As2 Ca2 Ni1 O8 [C2/m]
functional: r2SCAN
largest atomic spin magnetic moment: 1.680 μB

Fe2 Hf1 O6 Zn1 [R3], strained +2.25% in shear between [0001] and [11-20]
functional: PBE
remark: doubtful: differences from other cells or methods may come from unequal k-meshes, smearings or other settings
largest atomic spin magnetic moment: 3.510 μB